Simulation summary

## single Cr adatom on the W(100) surface
r2SCAN+rVV10 results
remark: functionals disagree on its spin; the slab's magnetism may be an artefact
shortest distance to an W atom at the transition state of the lowest-barrier hop: 2.66 Å
zTS − z_top(clean) for the lowest-barrier hop: 1.98 Å
Bader charge at the saddle point of the lowest-barrier hop: 0.27 e
absolute value of the Hirshfeld-projected spin moment on the adatom, easiest-hop TS: 4.33 Bohr magnetons